crystal  space group  theory  E_above_hull [meV atom⁻¹]  E$_{coh}$ [eV per atom]  mass per unit volume [g/cc]
C$_{4}$H$_{4}$N$_{8}$  #14  r²SCAN+rVV10  451  4.61  1.73